HISS gives a H–H defect pair (H_i–H_i) in monoclinic HfO2 (M_tot = 1 μ_B at q = +1, M_tot = 0 μ_B at q = 0, metastable state at q = +1) (remark: one charge is never the lowest (negative U); such values missed their lab check) a ΔE_rel at q = +1, initial geometry q = 0 of 2.31 eV and a ΔE_rel at q = 0, initial geometry q = +1 of 4.83 eV.

transition-state theory on rev-vdW-DF2//r2SCAN+rVV10 predicts that the reaction Mo(cht)(CO)3 → Mo(cht)(CO)2* + CO (Mo(cht)(CO)3 = tricarbonyl(cycloheptatriene)molybdenum) on OH- and NH-terminated β-Si3N4(0001) (6.0 OH/nm², 6.0 NH/nm²) (lateral cell area 1.50 nm², under 10 Pa of gas) (remark: this method missed its lab check on sticking probabilities; a higher saddle may lie on the way; the slab has a lower form) has an Arrhenius E_a of the reaction from the adsorbed state at 250 °C of 1.50 eV, a log k (base 10, k in s⁻¹) for the surface reaction from the adsorbed state at 250 °C of -1.9, a log10 of the back-reaction rate constant in s⁻¹ at 250 °C of 8.3 and a base-10 logarithm of the reactive sticking coefficient, 250 °C of -14.8.